Crystal  Space group  Case  Theory  Density of states within about 0.4 eV of the Fermi level [states/eV per atom]
LaCoIn5  P4/mmm  palladium on the cobalt site, 1 out of 4  HSEsol  0.365
Ni2Sn2Sb  P-1  -  BEEF-vdW  0.452
Y2BiO2  I4/mmm  -  v2-sregTM  0.137
HfPd2Si2  I4/mmm  neutral Hf vacancy, 25-atom cell  DFT-PBEsol  0.522